DFT results

| formula | symmetry | method | remark | result |
|---|---|---|---|---|
| CrCo5 | Amm2 | r²SCAN | - | magnetic moment 0.95 μB/atom |
| Ga₂Sr₃O₆ | R3̄c | HSE | - | calculated smallest valence-to-conduction band separation at the same k-point 5.00 eV |
| RbSr2Nb3O10 | P4/mmm | HSE | - | calculated smallest valence-to-conduction band separation at the same k-point 3.35 eV; calculated E_g (with SOC) 2.91 eV |
| MgPr₂Si₂(201) surface | P4/mbm | r²SCAN | - | work function 3.47 eV |
| NiMg₂₆Se₂₇ | Fm3̄m | B3LYP | - | crystallographic density D_x 4.14 g/cc; formation energy with respect to competing phases 128 meV atom⁻¹ |
| ZnErCsSe₃(010) surface | Cmcm | r²SCAN | 4f levels left out | VBM depth below vacuum 2.88 eV |
| CsAlSiO4 | Pnma | r²SCAN | - | enthalpy of formation -3.04 eV/atom |
| lithium ditungstate | P1̄ | r²SCAN+rVV10 | - | STH level depth 2.25 eV; energy gain upon hole self-trapping 0.87 eV; O-centered hole polaron level depth 2.25 eV |